| Formula | Symmetry | Method | Remark | Result |
|---|---|---|---|---|
| Ca2SnGeAs4 | I-4 | r2SCAN | - | directional harmonic mean hole mass ⟨1/mh*⟩⁻¹ 0.323 m0 |
| K3NaO2 | P-4m2 | PBEsol | doubtful: two programs disagree under PBEsol | directional harmonic mean hole mass ⟨1/mh*⟩⁻¹ 3.973 m0 |
| AgAlGeS4 | I-4 | LDA | - | directional harmonic mean hole mass ⟨1/mh*⟩⁻¹ 1.344 m0 |
| tetragonal Rb2CdF4 | I4/mmm | PBEsol | - | directional harmonic mean hole mass ⟨1/mh*⟩⁻¹ 0.989 m0; Voigt–Reuss–Hill shear modulus 16.56 GPa; isotropic Young's modulus in the Voigt–Reuss–Hill (VRH) scheme 43.79 GPa; elastic stiffness constant C11 78.31 GPa; elastic stiffness constant C12 17.66 GPa |